First-principles data

Na2MoF5 [C2/c, no. 15] / r2SCAN+U / mean Bader charge (Na): 0.91 e / mean Bader charge (Mo): 2.16 e / mean Bader charge (F): -0.80 e
SrIn2Cl8 [P2/c, no. 13] / r2SCAN+rVV10 / mean Bader charge (Sr): 1.65 e / mean Bader charge (In): 1.69 e / mean Bader charge (Cl): -0.63 e
Tb6Ni2Sn [Immm, no. 71] / r2SCAN / mean Bader charge (Tb): 0.95 e / mean Bader charge (Ni): -1.80 e / mean Bader charge (Sn): -2.09 e
La6PdAg [I4/mmm] / r2SCAN / mean Bader charge (La): 0.50 e / mean Bader charge (Pd): -1.65 e / mean Bader charge (Ag): -1.34 e
Sc4MnZn3 [P4/mmm] / r2SCAN / mean Bader charge (Sc): 1.41 e / mean Bader charge (Mn): -1.32 e / mean Bader charge (Zn): -1.43 e
BaCaAg [P21/c] / r2SCAN / mean Bader charge (Ba): 0.96 e / mean Bader charge (Ca): 0.80 e / mean Bader charge (Ag): -1.76 e
Mg4NF5 [C2/m, no. 12] / r2SCAN / mean Bader charge (Mg): 1.76 e / mean Bader charge (N): -2.41 e / mean Bader charge (F): -0.92 e
Sc4NbZn5 [P4/mmm, no. 123] / r2SCAN / mean Bader charge (Sc): 1.45 e / mean Bader charge (Nb): 0.49 e / mean Bader charge (Zn): -1.25 e
Sr2Ti6O11N2 [Cm] / r2SCAN / mean Bader charge (Sr): 1.68 e / mean Bader charge (Ti): 2.26 e / mean Bader charge (O): -1.26 e / mean Bader charge (N): -1.51 e
Sr3LaFe4O12 [Im-3m, no. 229] / r2SCAN+U / mean Bader charge (Sr): 1.64 e / mean Bader charge (La): 2.18 e / mean Bader charge (Fe): 1.96 e / mean Bader charge (O): -1.25 e
MnAlO(PO4) [P21/c, no. 14] / r2SCAN+U / mean Bader charge (Mn): 1.59 e / mean Bader charge (Al): 2.58 e / mean Bader charge (P): 3.91 e / mean Bader charge (O): -1.62 e
RaPb3O4 [P-62c, no. 190] / r2SCAN / mean Bader charge (Ra): 1.62 e / mean Bader charge (Pb): 1.15 e / mean Bader charge (O): -1.27 e
Nb5Ge3B [P63/mcm, no. 193] / r2SCAN / mean Bader charge (Nb): 0.97 e / mean Bader charge (Ge): -1.18 e / mean Bader charge (B): -1.33 e
Cs4La3PaSe8 [R-3m, no. 166] / r2SCAN+rVV10 / mean Bader charge (Cs): 0.76 e / mean Bader charge (La): 1.82 e / mean Bader charge (Pa): 2.03 e / mean Bader charge (Se): -1.32 e
TcBr3 [P63/mcm, no. 193] / r2SCAN+rVV10 / mean Bader charge (Tc): 1.14 e / mean Bader charge (Br): -0.38 e
ScMgZr2C [P4/mmm] / r2SCAN / mean Bader charge (Sc): 1.38 e / mean Bader charge (Mg): 1.09 e / mean Bader charge (Zr): 0.08 e / mean Bader charge (C): -2.62 e